YPd3P2 in C2/m
functional: r2SCAN meta-GGA
volumetric mass density: 7.92 g cm⁻³
decomposition energy (negative if stable): 25 meV/atom
E$_{coh}$ per atom: 4.82 eV per atom
total DOS at the Fermi energy: 0.34 per eV per atom

Be$_{2}$CuGaSe$_{4}$ in I-4
functional: r²SCAN+rVV10
volumetric mass density: 5.07 g cm⁻³
decomposition energy (negative if stable): 17 meV/atom
E$_{coh}$ per atom: 3.95 eV per atom

Y2Ir2Ga in C2/c
functional: r2SCAN meta-GGA
volumetric mass density: 10.36 g cm⁻³
decomposition energy (negative if stable): -22 meV/atom
E$_{coh}$ per atom: 6.01 eV per atom
total DOS at the Fermi energy: 0.64 per eV per atom

Hf$_{7}$Mg$_{16}$O$_{32}$Tc in C2/m
functional: r2SCAN meta-GGA
volumetric mass density: 5.26 g cm⁻³
decomposition energy (negative if stable): 92 meV/atom
E$_{coh}$ per atom: 6.14 eV per atom

Cu2HfSn in Fm-3m
functional: r2SCAN meta-GGA
volumetric mass density: 10.92 g cm⁻³
decomposition energy (negative if stable): 145 meV/atom
E$_{coh}$ per atom: 4.44 eV per atom
total DOS at the Fermi energy: 0.35 per eV per atom

InPd$_{2}$Se$_{3}$ in P-3m1
functional: r²SCAN+rVV10
volumetric mass density: 7.55 g cm⁻³
decomposition energy (negative if stable): 38 meV/atom
E$_{coh}$ per atom: 3.73 eV per atom
total DOS at the Fermi energy: 0.40 per eV per atom

In$_{2}$OY$_{4}$ in I4/mmm
functional: r2SCAN meta-GGA
volumetric mass density: 5.66 g cm⁻³
decomposition energy (negative if stable): 49 meV/atom
E$_{coh}$ per atom: 4.74 eV per atom
total DOS at the Fermi energy: 0.17 per eV per atom

Ca$_{2}$CdP$_{2}$ in Cmc2$_{1}$
functional: r2SCAN meta-GGA
volumetric mass density: 3.57 g cm⁻³
decomposition energy (negative if stable): -50 meV/atom
E$_{coh}$ per atom: 3.50 eV per atom

BaMgO$_{6}$SrW in F-43m
functional: r2SCAN meta-GGA
volumetric mass density: 6.83 g cm⁻³
decomposition energy (negative if stable): 10 meV/atom
E$_{coh}$ per atom: 6.05 eV per atom

Ba2Sc2O5 in Pbam
functional: r2SCAN meta-GGA
volumetric mass density: 5.24 g cm⁻³
decomposition energy (negative if stable): 18 meV/atom
E$_{coh}$ per atom: 6.34 eV per atom

Nb$_{5}$S$_{8}$ in P312
functional: r²SCAN+rVV10
volumetric mass density: 4.98 g cm⁻³
decomposition energy (negative if stable): 12 meV/atom
E$_{coh}$ per atom: 5.83 eV per atom
total DOS at the Fermi energy: 0.28 per eV per atom

ordered Ba$_{1.875}$Sr$_{0.125}$Ti$_{3}$O$_{8}$ in Cm
functional: r2SCAN meta-GGA
volumetric mass density: 4.80 g cm⁻³
decomposition energy (negative if stable): 77 meV/atom
E$_{coh}$ per atom: 6.45 eV per atom